Simulation summary

rev-vdW-DF2 predicts that Ti(CH3)Cl3 adsorbed on Al-terminated γ-TiAl(110) precovered with 17.5 Al per nm² (slab area 1.37 × 10⁻¹⁴ cm² per cell) has a Ti–C bond length in the adsorbate of 2.05 Å, a C–H bond length in the adsorbate of 1.10 Å and a d_max(Ti-Cl) within the adsorbate of 2.22 Å.